Calculations on the fourth transition state in the aqueous cleavage of the Ti-O bond of Ti(OH)2F-OTi(OH)3 (a cluster model of TiO2) by H2O2 (keeping its O-O bond) (3 further explicit waters, etchant at 1 mol/L, a path on which the metal first binds the new group; at this point: Ti-O breaks) with B3LYP-D4/C-PCM yield a titanium–oxygen separation along the bond to the leaving group of 2.832 Å and a magnitude of the unstable-mode frequency of 82 cm-1.